{"formula": "Zr at the bcc Mo Σ19 (116)[11̄0] symmetric tilt boundary", "case": "one solute atom per 0.61 nm²", "xc": "RPBE", "remark": "the same calculation in r2SCAN missed its lab check", "segregation energy at the most stable site, relative to a substitutional site in bulk Mo (negative = favorable segregation) [eV]": -1.35}
{"formula": "hydroxyl-terminated β-Ga₂O₃(010), 5.8 terminal OH and 5.8 bridging OH per nm²", "case": "reaction O-H* + AlMe3 → O-AlMe2* + CH4 (first ligand exchange), 1.37 nm² cell", "xc": "transition-state theory on r²SCAN+rVV10", "remark": "this method missed its lab check on barriers", "log10(k/s⁻¹) from the adsorbed state at 100 °C": 7.2, "log10(k/s⁻¹) from the adsorbed state at 200 °C": 8.5, "log10(k/s⁻¹) from the adsorbed state at 300 °C": 9.3, "log10(k/s⁻¹) from the adsorbed state at 400 °C": 9.9}
{"formula": "InAlP₂ (P-4m2) with C replacing 6.25% of the P atoms, i.e. 1.4×10²¹ C atoms per cm³", "case": "ordered alloy, periodic array of neutral dopants, at the undoped r2SCAN lattice, no spin-orbit coupling", "xc": "TASK on r²SCAN geometries", "remark": "the same calculation in HSE06 missed its lab check", "optical effective mass of the undoped host at the same hole concentration in the rigid-band approximation [m_e]": 0.676, "unscreened ħω_p (undoped host, rigid bands, same hole concentration) [eV]": 1.67}
{"formula": "clean Co(0001)", "case": "ordered monolayer of the alkyne C12H5F17 (R-C≡CH → RCC* + ½ H2, R = 1H,1H,2H,2H-perfluorodecyl), 3.17 molecules per nm², 1 per cell", "xc": "r²SCAN+rVV10 on rev-vdW-DF2 geometries", "remark": "this kind of calculation missed its lab check; such changes were mostly too negative", "ΔWF upon coating [eV]": -0.02}
{"formula": "OH-terminated amorphous InGaZnO₄ (6.9 OH nm⁻²)", "case": "band of the O-H stretch of weakly hydrogen-bonded OH bonded to two Zn (one mode per cell) at the reacting site before the step O-H* + O-SiH3* → (O)2SiH2* + H2 (earlier: SiH3(NiPr2) binds at O-H and loses NiPr2 as HNiPr2), 1.2 nm² cell", "xc": "GGA-PBEsol", "remark": "not checked against measurements; one small patch, and a learned potential made the glass; rough, from few k-points", "in-plane infrared intensity I_x + I_y per cell [km/mol]": 410}
{"formula": "diamond-cubic Ge", "sg": "Fd3̄m, cubic", "case": "defect pair of interstitial F and Bi at a substitutional site, at the measured lattice, charge 0, atom: Bi with 4 Ge at 2.68 to 2.80 Å, part of the defect", "xc": "HSE06 ΔSCF on r²SCAN geometries", "remark": "such values missed their lab check, which had only other elements; one k-point can split like atoms by about 0.3 eV; the frozen core may make Bi's shifts too large", "Bi 4f binding energy minus that of bismuth substituting for germanium in charge state +1 [eV]": -0.49}
{"formula": "amorphous oxide with a metal composition of In:Ga:Zn = 1:1:2", "case": "O atom (bonded to 2 Ga and 1 Zn; to 2 Ga without the defect; 3.07 Å from the defect) at an O vacancy (charge +2; the missing O was bonded to 1 In and 2 Zn; nearest metals Zn at 2.0 Å, Zn at 2.4 Å, In at 2.7 Å, Ga at 3.1 Å and Ga at 3.5 Å)", "xc": "LAK on r²SCAN geometries", "remark": "such values missed their lab check; a learned potential made the glass", "¹⁷O quadrupolar coupling constant C_Q [MHz]": 5.55}
{"formula": "water-only wet step that hydrolyses the Si-O bond of Si(OH)₃-OSi(CH₃)₃ (silylated oxide or low-k film cluster model)", "case": "3 further explicit waters, in pure water, an alternative to the lowest path found, associative path", "xc": "ωB97M-V/SMD//B3LYP-D4", "remark": "this method missed its lab check", "Gibbs free energy barrier at 25 °C (largest rise from the reactants or any preceding minimum) [kJ mol⁻¹]": 104.9}
{"formula": "a-In-Ga-O (cation ratio In:Ga = 1:2)", "case": "O atom (bonded to 2 In and 1 Ga; 2.76 Å from the defect) at interstitial H (charge -1; as H on metal; nearest metals In at 1.8 Å, Ga at 1.9 Å, Ga at 2.6 Å, In at 2.7 Å and Ga at 3.2 Å)", "xc": "r2SCAN meta-GGA", "remark": "such values missed their lab check; a learned potential made the glass; usually not the lowest form at this charge", "¹⁷O quadrupolar coupling constant C_Q [MHz]": 6.70, "quadrupolar asymmetry": 0.25}
{"formula": "Al-terminated NiAl(100) slab with one C atom substituted for Al in its uppermost atomic plane", "case": "C relaxes off the site", "xc": "RPBE on rescaled rev-vdW-DF2 geometries", "remark": "the same calculation in rev-vdW-DF2 missed its lab check on pure metals; reference state: a host atom moved far off its site; reference state: metastable, as a structure with a displaced host atom lies lower", "segregation energy ΔE_seg referenced to a like site 5.7 Å beneath the surface (negative values favour this site) [eV]": -2.59}
{"formula": "Pd₂Si", "sg": "P6̄2m, hexagonal", "case": "Zn interstitial migration", "xc": "RPBE on r²SCAN geometries", "remark": "not checked against measurements; a lower path may be missing", "activation energy for migration within the (001) plane [eV]": 3.20, "upper bound on the migration barrier for three-dimensional diffusion [eV]": 3.27, "transition-state solution energy of Zn, highest saddle, vs. elemental bulk Zn [eV]": 3.11}
{"formula": "gaseous BaF", "case": "name: barium monofluoride", "xc": "G0W0@ωB97X-D3(BJ)//ωB97X-D3(BJ)", "remark": "not checked against measurements", "vertical ionization energy from occupied level 1 (counted from the HOMO, degenerate levels as one) [eV]": 4.9, "vertical ionization energy from occupied level 2 (counted from the HOMO, degenerate levels as one) [eV]": 12.2, "vertical ionization energy from occupied level 3 (counted from the HOMO, degenerate levels as one) [eV]": 12.4, "vertical ionization energy from occupied level 4 (counted from the HOMO, degenerate levels as one) [eV]": 32.6}
{"formula": "HCl-mediated Al–O bond scission in the Al₂O₃ model cluster AlCl₂(H₂O)-OAl(OH)₂(H₂O) in water", "case": "3 further explicit waters, etchant at 1 mol/L, its parts already together, a path on which the metal first binds the new group", "xc": "B3LYP-D4/C-PCM", "remark": "this method missed its lab check; the metal has fewer neighbors than in many solids, so may react far more easily than its film; the metal may hold too few waters; ωB97M-V's barriers on metals are below measured ones; forms with a further bridge, which can be much lower, were left out", "G(top) − G(bottom) at 25 °C for the two points that set the ωB97M-V barrier [kJ mol⁻¹]": 71.2}
{"formula": "zinc blende ZnO doped with 16.7% Co on the cation sites", "case": "stress-free, one quasi-random Zn40Co8O48 cell", "xc": "HSE06 on r²SCAN+rVV10 geometries", "remark": "not checked against measurements; a structure has almost no gap, so the k-mesh may be too coarse; an electronic state is unsure", "energy relative to the wurtzite phase [meV per formula unit]": 22.8}
{"formula": "diffusion of the pair of substitutional Al and a vacancy on Ta sites along the (10-11) twin boundary in WC-type TaN", "xc": "RPBE", "remark": "not checked against measurements; not relaxed in its magnetic state", "defect formation energy at the boundary minus that of the same defect in bulk TaN [eV]": -1.69}
{"formula": "HfO₂", "sg": "Pca2₁, orthorhombic", "case": "defect pair of interstitial H and Si at the Hf position, charge 0, spin 1/2, about C1 symmetry, nucleus: O with 1 Si at 1.64 Å and 2 Hf at 2.19 to 2.21 Å, 1.64 Å from the atom with the most spin", "xc": "r²SCAN on HSE06 geometries", "remark": "this charge is never the stable one; the electron may be partly the host's own", "local spin population from Voronoi analysis [electrons]": 0.072}
{"formula": "the reaction AlH(CH3)2* → Al(CH3)2* + H* on Al/Sc-terminated Al3Sc(111) precovered with 10.3 Sc per nm²", "case": "1.16 nm² cell", "xc": "harmonic transition-state theory on optB88-vdW//rev-vdW-DF2", "remark": "the same calculation in rev-vdW-DF2 missed its lab check on clean surfaces' barriers", "log10 of the probability of reaction per surface impingement from the gas at 300 °C": 0.0}
{"formula": "Cl diffusion along the Σ27 (115)[1-10] symmetric tilt grain boundary in fcc Cu", "xc": "GGA-PBEsol", "remark": "the same calculation in r2SCAN missed its lab check", "activation energy for diffusion along [11̄0] (including any defect formation energy) [eV]": 1.00, "activation energy for diffusion along [552̄] (including any defect formation energy) [eV]": 1.39, "minimum activation energy over directions, referenced to bulk diffusion [eV]": -0.60, "ΔQ + E_seg for the direction of lowest activation energy, with ΔQ = Q_gb − Q_bulk [eV]": -1.03}
{"formula": "the reaction Ru(dmpd)2* + O* → Ru(dmpd)* + CH3C(CH2)CHC(CH3)CH2O* on Ru(0001)", "case": "dmpd: 2,4-dimethylpentadienyl", "xc": "RPBE//rev-vdW-DF2", "remark": "the path may rise further; only an estimate, as no saddle converged", "activation energy E_a (reference: reactants adsorbed separately) [eV]": 0.71}
{"formula": "amorphous oxide with a metal composition of In:Ga:Zn = 2:1:3", "case": "O atom (bonded to 2 In and 2 Zn; 2.61 Å from the defect) at an O vacancy holding one H (charge +1; as H on metal; the missing O was bonded to 4 In; nearest metals In at 2.1 Å, In at 2.2 Å, In at 2.4 Å, In at 2.7 Å and Zn at 3.0 Å)", "xc": "r2SCAN meta-GGA", "remark": "such values missed their lab check; a learned potential made the glass", "¹⁷O quadrupolar coupling constant C_Q [MHz]": 2.58, "quadrupolar asymmetry": 0.77}
{"formula": "Al-doped MgZnO₂ (Pmc2₁), 6.25% Al_Mg, 1.3×10²¹ cm⁻³", "case": "ordered alloy, periodic array of neutral dopants, at the undoped r2SCAN lattice, no spin-orbit coupling", "xc": "r2SCAN meta-GGA", "remark": "the same calculation in HSE06 missed its lab check", "Burstein–Moss shift of the undoped host at the same electron concentration in the rigid-band approximation [eV]": 1.109, "optical effective mass of the undoped host in the rigid-band approximation at the same electron concentration [m_e]": 0.506, "unscreened plasma energy E_p for an equal density of conduction electrons in the frozen band structure of the undoped crystal [eV]": 1.90}
{"formula": "Nb4N3", "sg": "I4/mmm", "case": "Si migration by the interstitial mechanism", "xc": "r2SCAN meta-GGA", "Bader charge on Si at the saddle point [e]": -0.37, "transition-state silicon magnetic moment [μ_B]": 0, "saddle-point relaxation volume [Å^3]": 16.7, "closest Si-Nb contact in the saddle-point configuration [Å]": 2.19, "closest Si-N contact in the saddle-point configuration [Å]": 2.79}
{"formula": "α-cristobalite SiO2(101) with 4.9 single silanols per nm²", "case": "band of the O-H stretch of OH bonded to Hf (the highest in wavenumber of 3 such; one mode per cell) at the reacting site before the step Hf-O-H* + ZnEt2 → Hf-O-ZnEt* + C2H6 (earlier: HfCl4 binds at O-H and loses Cl as HCl, then H2O replaces the grafted group's Cl with OH, releasing HCl (three times)), 1.6 nm² cell", "xc": "GGA-PBEsol", "remark": "not checked against measurements; rough, from few k-points", "in-plane infrared intensity I_x + I_y per cell [km/mol]": 78}
{"formula": "CH₃CH₂I* → CH₂CH₂I* + H* on acac-precovered Ir(111) (3.1 acac/nm²)", "case": "1.61 nm² cell, acac: acetylacetonate", "xc": "rev-vdW-DF2", "remark": "not checked against measurements; the layer rearranges into a higher form than its reference, and a lower one may exist; an adsorbed state may be short-lived; the layer rearranges into a lower form than its reference; the layer has a lower arrangement that the search missed; the search may have missed a lower arrangement of the layer", "ΔE of reaction with adsorbates at infinite separation [eV]": -0.06}
{"formula": "fluorine-terminated bixbyite-type In₂O₃(111) with a F surface density of 3.4 nm⁻²", "case": "ligand transfer F* + Al(C2H5)3 → C2H5* + AlF(C2H5)2, which hands C2H5 to a top In atom (originally bonded to 3 O and 3 F), 1.78 nm² cell", "xc": "HSE06-D3(BJ)//r²SCAN+rVV10", "remark": "not checked against measurements", "ΔE_r from isolated reactants to desorbed products [eV]": -0.30, "E(adsorbed products) − E(separated reactants) [eV]": -2.88, "E_des of the gaseous product [eV]": 2.58}
{"formula": "amorphous oxide with a metal composition of In:Ga:Zn = 1:2:1", "case": "Zn atom (with a share of the trapped electrons; neighbours O at 2.02, 2.06 and 2.14 Å; nearest metal In at 2.59 Å; 3.03 Å from the defect) at an O vacancy holding one H (charge -1; as H on metal; the missing O was bonded to 1 In, 1 Ga and 1 Zn; nearest metals Ga at 1.8 Å, Zn at 2.1 Å, In at 2.6 Å, Zn at 3.0 Å and Ga at 3.2 Å)", "xc": "r²SCAN ΔSCF", "remark": "not checked against measurements; a learned potential made the glass; it may ionize in a larger cell; metals trap two of the electrons, and in HSE06 such forms are almost never as stable as charge +1; without the cell's charged background, about 0.2 eV higher per unit of positive charge", "Zn 2p core-level shift (CLS) from the mean Zn binding energy in the pristine film [eV]": -0.32}
{"formula": "a-In-Ga-O (cation ratio In:Ga = 3:1)", "case": "In atom (bonded to 5 O at 2.08 to 2.17 Å), defect-free, quenched sample 6", "xc": "LAK on r²SCAN geometries", "remark": "such values missed their lab check, which had only other elements; a learned potential made the glass", "¹¹⁵In nuclear quadrupole coupling constant (C_Q) [MHz]": 246}
{"formula": "the gas-phase oxidative addition RhCl(CO) + HBr → RhHBrCl(CO)", "xc": "ωB97M-V//ωB97X-D3(BJ)", "remark": "this method missed its lab check on transition metals' reaction enthalpies", "reaction enthalpy ΔH_r (298 K) [kJ mol⁻¹]": -98.0, "Gibbs free energy of reaction at 100 °C and 1 bar [kJ mol⁻¹]": -48.9, "Gibbs free energy of reaction at 200 °C and 1 bar [kJ mol⁻¹]": -35.7, "Gibbs free energy of reaction at 300 °C and 1 bar [kJ mol⁻¹]": -22.5, "Gibbs free energy of reaction at 400 °C and 1 bar [kJ mol⁻¹]": -9.4}
{"formula": "Y₂Si₂O₇ (amorphous)", "case": "one H2O molecule, at one cell's bottleneck, centred 1.81 Å from the nearest atom of the undisturbed glass, closest contact H to O 1.35 Å, at the transition state", "xc": "r²SCAN+rVV10", "remark": "a learned potential made the glass; bonds of the glass change; for the intact gas, which may also react with the glass; the gas reacts beyond the saddle; a lower path may be missing", "net molecular charge (Bader) [e]": -0.15, "maximum intramolecular bond length d_max [Å]": 1.069, "max. atomic displ. (host atoms) [Å]": 0.51, "host strain energy [eV]": 2.61}
{"formula": "a free-standing (100) film of 6 cation layers cut from β (C2/m) Ga2O3", "case": "indexed on a 12.2 × 3.0 × 5.8 Å cell, 2×1 cell, bare, doped with 1 Sc for Ga per 35 Å² cell, dopants in the middle layers", "xc": "PBEsol on r²SCAN+rVV10 geometries", "remark": "not checked against measurements", "solution energy (taking up bixbyite Sc2O3 and giving off β-Ga2O3) [eV per Sc]": 0.325, "absolute difference in vacuum-level step between the doped and undoped films [eV]": 0.15}
{"formula": "Si₂Cl₆ on Ni/Si-terminated NiSi(111) with 2.6 preadsorbed PF₃ per nm²", "case": "1.16 nm² cell", "xc": "rev-vdW-DF2", "largest Cl-Si bond length inside the adsorbate [Å]": 2.06, "adsorbate Si–Si bond length [Å]": 2.35}
{"formula": "single Y adatom on 1L-MoTe₂", "xc": "r²SCAN+rVV10", "shortest adatom–Te bond length at the saddle point of the hop with the lowest activation energy [Å]": 2.94, "h_TS of the easiest hop (zero at the clean surface's outermost atom) [Å]": 2.20, "Bader charge at the saddle point of the lowest-barrier hop [e]": 1.01, "magnitude of the Hirshfeld atomic spin population N↑ − N↓ of the adatom at the easiest hop's saddle point [μ_B]": 1.39}